GGA-PBEsol predicts that Hf2MoGe2 (P4/mbm) has a ΔEf of -0.67 eV per atom.
GGA-PBEsol gives Ga₃Fe₃Mn₂ (Pmmm) a ΔEf of -0.13 eV per atom.
r2SCAN+rVV10 gives HgZnTe₂ (P2₁/m) a ΔEf of -0.25 eV per atom.
r²SCAN gives FeVAs₂ (Pmc2₁) a ΔEf of -0.33 eV per atom.
RPA@r2SCAN predicts that SnAuPd (R3m) has a ΔEf of -0.18 eV per atom.
PET-OMat-S (machine-learned potential) gives AlGa₆N₃As₄ (R3m) a ΔEf of -0.14 eV per atom.
RPA@r2SCAN predicts that cubic NiLaO₃ has a ΔEf of -2.33 eV per atom.
GGA-PBEsol gives V₂Al₂BaO₈ (P-3) a ΔEf of -2.73 eV per atom.
MACE-MPA-0 (machine-learned potential) gives IrK₄S₄ (C2/m) (remark: not the ground state) a ΔEf of -0.77 eV per atom.
GGA-PBEsol predicts that SnK₂BrI₃ (I4mm) has a ΔEf of -1.22 eV per atom.
GGA-PBEsol predicts that CrRh4 (I4/m) has a ΔEf of -0.06 eV per atom.
r²SCAN predicts that scandium(III) selenide (Pnma) (remark: doubtful: it includes the strain energy of another functional's geometry) has a ΔEf of -1.84 eV per atom.
GGA-PBE gives Fe₄Lu₃Ge₄ (Immm) a ΔEf of -0.49 eV per atom.
HSE06+D3(BJ) gives C₇H₄F₂Se (P2₁/m) a ΔEf of -0.14 eV per atom.
AM05 predicts that Ca2Co2Cu (Immm) (remark: doubtful: it includes the strain energy of another functional's geometry) has a ΔEf of 0.16 eV per atom.
r²SCAN gives Ga₅InZn₂Sr₂ (C2) a ΔEf of -0.44 eV per atom.
OFR2 gives USn (P4/mmm) (remark: doubtful: it relaxed to a cell whose proportions differ from the given one's by over 8%) a ΔEf of 0.09 eV per atom.
BEEF-vdW gives Ga₄B₂As₅Sb (P3m1) a ΔEf of 0.03 eV per atom.
GGA-PBEsol gives Cr₁₀WMn (P-1) a ΔEf of 0.04 eV per atom.
GGA-PBEsol gives distrontium iridium tetroxide (I4/mmm) a ΔEf of -2.02 eV per atom.
MACE-MPA-0 (machine-learned potential) predicts that Al₃SiCP₂N (Cm) has a ΔEf of -0.43 eV per atom.
r2SCAN+rVV10 predicts that Ru₅MoSi₄ (P4/mmm) (remark: doubtful: it includes the strain energy of another functional's geometry) has a ΔEf of -0.55 eV per atom.
BEEF-vdW predicts that Ni₅Co₃Ge₄ (P3m1) (remark: doubtful: it includes the strain energy of another functional's geometry) has a ΔEf of -0.17 eV per atom.
DFT-LDA predicts that In4Ga3N6Sb (R3m) (remark: doubtful: it includes the strain energy of another functional's geometry) has a ΔEf of -0.19 eV per atom.